| crystal | symmetry | method | result |
|---|---|---|---|
| CoAl2S4 | No. 227 | r2SCAN meta-GGA | average Bader volume per Co atom 13.2 Å^3; average Bader volume per Al atom 4.6 Å^3; average Bader volume per S atom 25.4 Å^3 |
| HoMoB4 | No. 55 | r2SCAN meta-GGA | average Bader volume per Ho atom 13.5 Å^3; average Bader volume per Mo atom 13.1 Å^3; average Bader volume per B atom 9.1 Å^3 |